Simulation summary

Formula & Symmetry & System & Theory & Remark & Result & observed \\
\hline
TiP-type MoC & - & - & r2SCAN meta-GGA & - & a 2.916 Å; lattice constant c 11.36 Å & a = 2.932, c = 10.97 Å (γ′, hexagonal, x-ray diffraction) \\
Mg$_{5}$PdAg$_{4}$ & - & thin (101)-oriented layer, ~13 Å slab cut parallel to the {510} planes of the cubic parent structure & GGA-PBEsol & - & a 3.237 Å; lattice constant b 16.77 Å; mean nearest-neighbour (NN) spacing 2.766 Å; height difference Δz between the highest and lowest atoms 11.89 Å & - \\
CaHCl$_{2}$ & P$\bar{1}$ & point defect $\mathrm{Br_{Cl}}$ (site 1 of 2), site fraction 1/20 & HSE06 hybrid DFT & - & a 4.139 Å; lattice constant b 7.172 Å; lattice constant c 9.304 Å; doped-site bond distance d$_{avg}$, averaged over the 3 nearest neighbours 2.914 Å; change in average atomic volume 1.110 % & - \\
HfZrS$_{2}$Se$_{2}$ & P3m1 & point defect $\mathrm{Br_{S}}$ (site 3 of 4), site fraction 1/12 & r2SCAN+D3(BJ) & - & a 3.708 Å; lattice constant c 24.29 Å; doped-site bond distance d$_{avg}$, averaged over the 3 nearest neighbours 2.839 Å; change in average atomic volume 0.678 % & - \\
In$_{6}$Al$_{2}$P$_{5}$As$_{3}$ & P1 & point defect $\mathrm{Sn_{P}}$ (site 3 of 5), site fraction 1/10 & r2SCAN meta-GGA & - & a 4.136 Å; lattice constant b 7.227 Å; lattice constant c 14.61 Å; doped-site bond distance d$_{avg}$, averaged over the 4 nearest neighbours 2.749 Å; change in average atomic volume 2.036 % & - \\
HfAl$_{3}$ & Fmmm & - & r2SCAN meta-GGA & doubtful: two programs disagree under PBEsol & a 5.540 Å; lattice constant b 5.547 Å & - \\
FePt$_{3}$ & P4/mmm & point defect $\mathrm{Zn_{Fe}}$, site fraction 1/8 & GGA-PBEsol & - & a 3.868 Å; lattice constant c 3.834 Å; doped-site bond distance d$_{avg}$, averaged over the 12 nearest neighbours 2.741 Å; change in average atomic volume 0.114 % & - \\
Pt$_{2}$Al$_{3}$ & P$\bar{3}$m1 & point defect $\mathrm{Mg_{Pt}}$, site fraction 1/18 & r2SCAN meta-GGA & - & a 4.239 Å; lattice constant c 5.180 Å; doped-site bond distance d$_{avg}$, averaged over the 11 nearest neighbours 2.779 Å; change in average atomic volume 1.162 % & - \\
Ti$_{3}$AlC & Pm$\bar{3}$m & point defect $\mathrm{Zn_{Ti}}$, site fraction 1/24 & r2SCAN meta-GGA & - & a 4.163 Å; doped-site bond distance d$_{avg}$, averaged over the 2 nearest neighbours 2.019 Å; change in average atomic volume -0.299 % & - \\
Cs$_{2}$In$_{2}$As$_{2}$O & C2/m & point defect $\mathrm{S_{As}}$, site fraction 1/8 & r2SCAN meta-GGA & - & a 13.08 Å; lattice constant b 4.476 Å; lattice constant c 8.458 Å; doped-site bond distance d$_{avg}$, averaged over the 3 nearest neighbours 2.695 Å; change in average atomic volume 0.148 % & - \\
Mg$_{5}$ZnO$_{6}$ & P4/mmm & point defect $\mathrm{In_{Zn}}$, site fraction 1/4 & r2SCAN meta-GGA & - & a 3.006 Å; lattice constant c 12.81 Å; doped-site bond distance d$_{avg}$, averaged over the 6 nearest neighbours 2.209 Å; change in average atomic volume 2.947 % & - \\
TaRuCoAl & F$\bar{4}$3m & - & r2SCAN meta-GGA & - & a 6.060 Å & - \\
NbW3 & P42/mmc & Ti substituting for Nb, 1 in 8 & r2SCAN meta-GGA & - & a 5.114 Å; lattice constant c 5.054 Å; doped-site bond distance d$_{avg}$, averaged over the 14 nearest neighbours 2.953 Å; change in average atomic volume -0.337 % & - \\
Ga$_{6}$PAs$_{5}$ & Pm & - & r2SCAN meta-GGA & - & a 6.899 Å; lattice constant b 3.983 Å; lattice constant c 9.746 Å & - \\
CsCrSe$_{2}$ & R$\bar{3}$m & point defect $\mathrm{Sb_{Se}}$, site fraction 1/14 & r2SCAN meta-GGA & - & a 3.942 Å; lattice constant c 24.04 Å; doped-site bond distance d$_{avg}$, averaged over the 3 nearest neighbours 2.730 Å; change in average atomic volume 2.029 % & - \\
AgIn$_{2}$Ga$_{9}$ & P4/mmm & - & r2SCAN meta-GGA & - & a 4.219 Å; lattice constant c 12.93 Å & - \\
Cs$_{2}$NaNbOF$_{5}$ & I4mm & - & r2SCAN meta-GGA & - & a 6.321 Å & - \\
Ga3AlSe2S2 & P3m1 & - & r2SCAN+D3(BJ) & - & a 3.663 Å; lattice constant c 15.86 Å & - \\
Sc5Si3 & I4/mcm & - & r2SCAN meta-GGA & - & a 10.63 Å; lattice constant c 5.455 Å; crystal density 3.332 g/cm³; mean nearest-neighbour (NN) spacing 2.767 Å; minimum distance between any two atoms 2.728 Å & Sc5Si3 (P63/mcm): density = 3.299 g/cm³ (X-ray) \\
Ca5Zn3 & Fmmm & Ni substituting for Zn (8-fold site), 1 in 12 & r2SCAN meta-GGA & - & a 10.93 Å; lattice constant b 10.94 Å; lattice constant c 15.52 Å; doped-site bond distance d$_{avg}$, averaged over the 8 nearest neighbours 3.147 Å; change in average atomic volume -1.494 % & - \\
wurtzite GaN & - & point defect $\mathrm{Rh_{Ga}}$, site fraction 1/18 & r2SCAN meta-GGA & - & a 3.189 Å; lattice constant c 5.220 Å; doped-site bond distance d$_{avg}$, averaged over the 4 nearest neighbours 2.063 Å; change in average atomic volume 1.094 % & - \\
Ni$_{4}$Au$_{2}$Sn$_{7}$ & - & thin (001)-oriented layer, ~8 Å thick, indexed on the ordered crystal's axes & GGA-PBEsol & - & a 4.169 Å; lattice constant b 14.42 Å; mean nearest-neighbour (NN) spacing 2.547 Å; height difference Δz between the highest and lowest atoms 6.915 Å & - \\
Cu$_{3}$AsS$_{4}$ & P$\bar{4}$3m & point defect $\mathrm{Co_{As}}$, site fraction 1/4 & r2SCAN meta-GGA & - & a 5.223 Å; doped-site bond distance d$_{avg}$, averaged over the 4 nearest neighbours 2.136 Å; change in average atomic volume -2.067 % & - \\
Mg$_{4}$PdZn$_{2}$ & R$\bar{3}$m & - & r2SCAN meta-GGA & - & a 4.539 Å; lattice constant c 21.73 Å & - \\
Mo3Ge4Si2 & C2/m & As substituting for Ge (next to 3 Ge, 5 Mo and 2 Si), 1 in 12 & r2SCAN meta-GGA & - & a 8.709 Å; lattice constant b 3.283 Å; lattice constant c 9.863 Å; doped-site bond distance d$_{avg}$, averaged over the 10 nearest neighbours 2.706 Å; change in average atomic volume 0.262 % & - \\
WMoSi$_{4}$C$_{6}$ & P3m1 & point defect $\mathrm{B_{Si}}$ (site 1 of 4), site fraction 1/16 & r2SCAN meta-GGA & - & a 3.085 Å; lattice constant c 16.08 Å; doped-site bond distance d$_{avg}$, averaged over the 4 nearest neighbours 1.758 Å; change in average atomic volume -1.256 % & - \\
PdNiGe & P4/nmm & point defect $\mathrm{Au_{Pd}}$, x_Au = 25% & r2SCAN meta-GGA & - & a 3.683 Å; lattice constant c 6.138 Å; doped-site bond distance d$_{avg}$, averaged over the 13 nearest neighbours 2.871 Å; change in average atomic volume 2.809 % & - \\
rhombohedral YOCl & - & point defect $\mathrm{Br_{Cl}}$, site fraction 1/8 & r2SCAN+D3(BJ) & - & a 3.788 Å; lattice constant c 28.26 Å; doped-site bond distance d$_{avg}$, averaged over the 3 nearest neighbours 2.919 Å; change in average atomic volume 1.416 % & - \\
SrCoSeO$_{6}$ & P312 & - & r2SCAN meta-GGA & - & a 4.847 Å; lattice constant c 5.440 Å; crystal density 4.825 g/cm³; mean nearest-neighbour (NN) spacing 1.886 Å; minimum distance between any two atoms 1.801 Å & - \\
enargite-type Cu$_{3}$SbS$_{4}$ & - & point defect $\mathrm{Pb_{Cu}}$ (site 1 of 2), site fraction 1/12 & r2SCAN meta-GGA & - & a 7.708 Å; lattice constant b 6.602 Å; lattice constant c 6.375 Å; doped-site bond distance d$_{avg}$, averaged over the 4 nearest neighbours 2.818 Å; change in average atomic volume 4.771 % & - \\
Ca$_{2}$Pd$_{2}$Bi & C2/c & - & r2SCAN meta-GGA & - & a 10.13 Å; lattice constant b 5.682 Å; lattice constant c 8.376 Å; crystal density 7.128 g/cm³; mean nearest-neighbour (NN) spacing 2.825 Å; ∠(a, c) of the conventional cell 104.1 deg & - \\
SrBi2HfO6 & R3 & - & HSE06 hybrid DFT & - & a 6.003 Å; lattice constant c 15.23 Å & - \\